Simulation summary

## amorphous form of InGaZnO4, Zn atom (bonded to 4 O; 2.51 Å from the defect) at interstitial H (charge +1; as a hydroxyl; nearest metals Zn at 2.3 Å, Zn at 2.4 Å, Zn at 2.5 Å, In at 2.5 Å and In at 2.7 Å)
r2SCAN results
remark: not checked against measurements; a learned potential made the glass; without the cell's charged background, about 0.2 eV higher per unit of positive charge; with the core hole its sign may differ
initial-state Zn 1s core-level shift (CLS) from the mean Zn binding energy in the defect-free film: -0.32 eV
initial-state ΔBE(Zn 1s) vs. the same atom without the defect: 0.20 eV

## non-crystalline SiO2 bearing 4.1 surface OH groups per nm², reaction O-H* + SiH2Me2 → O-SiHMe2* + H2 (first ligand exchange), 1.45 nm² cell
r2SCAN+rVV10 results
remark: one patch of a glass that a learned potential made
ε_HOMO of the product slab relative to the vacuum level after removal of any volatile product: -7.60 eV
slab LUMO energy relative to vacuum after the reaction step (any gaseous product removed): -1.72 eV
outward dipole moment change Δμ per cell after the reaction step, relative to the surface before it, excluding any gas-phase product: 0.17 e Å

## clean Ru(0001), C atom (bonded to H, N and 2 C; C-N 1.44 Å, C-C 1.52 Å) of intact adsorbed SiH3(NiPr2), coverage 0.99 per nm²
r2SCAN ΔSCF on r2SCAN+rVV10 geometries results
remark: not checked against measurements; at best metastable, as a reacted form is lower
core-level C 1s binding-energy shift (relative to C bonded to H, N and 2 C in gaseous SiH3(NiPr2), after adding the adsorbate-free surface's work function): -0.92 eV
initial-state part of the C 1s shift (relative to C bonded to H, N and 2 C in gaseous SiH3(NiPr2), after adding the adsorbate-free surface's work function): 1.75 eV
final-state (screening) part of the C 1s shift (relative to C bonded to H, N and 2 C in gaseous SiH3(NiPr2), after adding the adsorbate-free surface's work function): -2.67 eV